First-principles data

We ran rSCAN on CoN (cobalt mononitride) [P$\bar{6}$m2] (remark: doubtful: it includes the strain energy of another functional's geometry) and found that its energy relative to the zinc blende structure is 463.5 meV/atom.